an O vacancy with added Se near the interface of amorphous SiO2 on amorphous InGaZnO4 (0.8 Å into the amorphous InGaZnO4 from interface 1) was studied in TASK (remark: one site in one model; a metastable level in HSE06; the same calculation in HSE06 missed its lab check), where its transition level above valence band of amorphous InGaZnO4 (+2/+1) equals 1.14 eV.